First-principles data

According to HISS, a Si dangling bond (backed by three Si) near the interface of HfO2/SiO2 on Si(001) (0.4 Å into the Si from interface 1, the upper (001) face of Si against SiO2, total charge +1, reaction: Si-H → bare Si + H in a nearby bond) (remark: one path at one site in one model; the products have a lower arrangement; the same calculation in HSE06 missed its lab check) has an energy of the final state relative to the neutral passivated site alone and a hole at the valence edge of Si of 1.56 eV.